Computed values

Task: estimate the r2SCAN+rVV10 result for BaSb₂O₄ (space group C2/m, #12).
Answer: layer electron affinity 1.92 eV, layer thickness between outermost nuclei 6.27 Å, layer strain when freed 0.0 %, layer spacing in the crystal 9.76 Å and shortest contact between layers 3.75 Å

Q: What does r2SCAN+rVV10 give for magnesium selenide (space group R-3m, #166)?
A: The layer electron affinity is 2.74 eV, the layer thickness between outermost nuclei is 3.21 Å, the layer strain when freed is 0.0 %, the layer spacing in the crystal is 7.19 Å and the shortest contact between layers is 3.98 Å.

Q: What does r2SCAN+U+rVV10 give for TiBrCl (space group Pmn2₁, #31)?
A: The layer electron affinity is 3.14 eV, the layer thickness between outermost nuclei is 3.18 Å, the layer spacing in the crystal is 6.15 Å and the shortest contact between layers is 3.78 Å.

Q: What does r2SCAN+rVV10 give for C₇H₇CoNO₆ (space group C2/c, #15)?
A: The layer electron affinity is 2.74 eV, the layer net moment is 3 μB per formula unit, the layer thickness between outermost nuclei is 4.65 Å, the layer spacing in the crystal is 3.47 Å and the shortest contact between layers is 1.74 Å.

Task: estimate the r2SCAN+rVV10 result for CdPoI (space group C2/m, #12).
Answer: layer electron affinity 3.75 eV, layer thickness between outermost nuclei 4.06 Å, layer spacing in the crystal 6.39 Å and shortest contact between layers 3.63 Å

Task: estimate the r2SCAN+rVV10 result for CuSb2F12 (space group P-1).
Answer: layer electron affinity 8.13 eV, layer thickness between outermost nuclei 7.39 Å, layer spacing in the crystal 8.18 Å and shortest contact between layers 2.83 Å

Q: What does r2SCAN+rVV10 give for SnGe2As3 (space group C2/m)?
A: The layer electron affinity is 3.93 eV, the layer thickness between outermost nuclei is 5.48 Å, the layer spacing in the crystal is 6.94 Å and the shortest contact between layers is 3.42 Å.

Q: What does r2SCAN+rVV10 give for KN₂H₆Br (space group C2/c, #15)?
A: The layer electron affinity is 1.18 eV, the layer thickness between outermost nuclei is 5.57 Å, the layer spacing in the crystal is 6.81 Å and the shortest contact between layers is 2.39 Å.

Task: estimate the r2SCAN+rVV10 result for C₆H₇ClCoN₂O₃ (space group P2₁/c, #14).
Answer: layer electron affinity 4.20 eV, layer thickness between outermost nuclei 6.87 Å, layer spacing in the crystal 5.89 Å and shortest contact between layers 2.03 Å

Q: What does r2SCAN+U+rVV10 give for TiMn₃O₈ (space group R-3m, #166)?
A: The layer electron affinity is 6.35 eV, the layer net moment is 9 μB per formula unit, the layer thickness between outermost nuclei is 1.91 Å, the layer strain when freed is -0.2 %, the layer spacing in the crystal is 4.41 Å and the shortest contact between layers is 3.00 Å.

Task: estimate the r2SCAN+rVV10 result for C4H6CaN6O8P2 (space group P21/c).
Answer: layer electron affinity 2.33 eV, layer thickness between outermost nuclei 8.38 Å, layer spacing in the crystal 8.40 Å and shortest contact between layers 1.77 Å

Q: What does r2SCAN+rVV10 give for Bi₂OSe₂ (space group P4/nmm, #129)?
A: The layer electron affinity is 4.14 eV, the layer thickness between outermost nuclei is 11.82 Å, the layer strain when freed is -0.5 %, the layer spacing in the crystal is 14.62 Å and the shortest contact between layers is 3.46 Å.

Q: What does r2SCAN+rVV10 give for AlTe (space group P-6m2)?
A: The layer electron affinity is 3.49 eV, the layer thickness between outermost nuclei is 5.09 Å, the layer strain when freed is 0.0 %, the layer spacing in the crystal is 8.67 Å and the shortest contact between layers is 4.28 Å.

Task: estimate the r2SCAN+rVV10 result for Y₂CI₂ (space group P-3m1, #164).
Answer: layer electron affinity 4.53 eV, layer thickness between outermost nuclei 6.93 Å, layer strain when freed 0.0 %, layer spacing in the crystal 10.47 Å and shortest contact between layers 4.18 Å

Q: What does r2SCAN+rVV10 give for BaAu2F12 (space group P1)?
A: The layer electron affinity is 7.84 eV, the layer thickness between outermost nuclei is 7.98 Å, the layer spacing in the crystal is 9.33 Å and the shortest contact between layers is 2.64 Å.

Q: What does r2SCAN+rVV10 give for SrMg2I6 (space group C2/m)?
A: The layer electron affinity is 2.64 eV, the layer thickness between outermost nuclei is 3.63 Å, the layer spacing in the crystal is 6.99 Å and the shortest contact between layers is 4.07 Å.

Q: What does r2SCAN+rVV10 give for NaBiGeS3 (space group P21/m)?
A: The layer electron affinity is 3.65 eV, the layer thickness between outermost nuclei is 9.85 Å, the layer spacing in the crystal is 10.94 Å and the shortest contact between layers is 2.93 Å.

Task: estimate the r2SCAN+rVV10 result for niobium disulfide (space group P1, #1) (layer: kind 3 of 3).
Answer: layer electron affinity 6.05 eV, layer thickness between outermost nuclei 3.12 Å, layer spacing in the crystal 6.09 Å and shortest contact between layers 3.55 Å

Q: What does r2SCAN+U+rVV10 give for CoHfCl6 (space group C2/c)?
A: The layer electron affinity is 4.70 eV, the layer net moment is 3 μB per formula unit, the layer thickness between outermost nuclei is 2.85 Å, the layer spacing in the crystal is 5.86 Å and the shortest contact between layers is 3.65 Å.

Task: estimate the r2SCAN+rVV10 result for MgSrSbI (space group R-3m, #166).
Answer: layer electron affinity 3.66 eV, layer thickness between outermost nuclei 11.49 Å, layer strain when freed 0.0 %, layer spacing in the crystal 14.82 Å and shortest contact between layers 4.32 Å

Q: What does r2SCAN+rVV10 give for C₇H₅N₄Tl (space group C2/c, #15)?
A: The layer electron affinity is 1.90 eV, the layer thickness between outermost nuclei is 15.49 Å, the layer spacing in the crystal is 16.00 Å and the shortest contact between layers is 2.42 Å.

Q: What does r2SCAN+rVV10 give for phosphorus (space group Pm, #6)?
A: The layer electron affinity is 3.91 eV, the layer thickness between outermost nuclei is 3.45 Å, the layer spacing in the crystal is 7.29 Å and the shortest contact between layers is 3.84 Å.

Q: What does r2SCAN+rVV10 give for SnHfTe₄ (space group Cmc2₁, #36)?
A: The layer electron affinity is 3.92 eV, the layer thickness between outermost nuclei is 7.54 Å, the layer spacing in the crystal is 8.20 Å and the shortest contact between layers is 3.87 Å.

Q: What does r2SCAN+rVV10 give for Ca₂TeI₂ (space group R-3m, #166)?
A: The layer electron affinity is 3.35 eV, the layer thickness between outermost nuclei is 7.21 Å, the layer strain when freed is 0.0 %, the layer spacing in the crystal is 10.63 Å and the shortest contact between layers is 4.29 Å.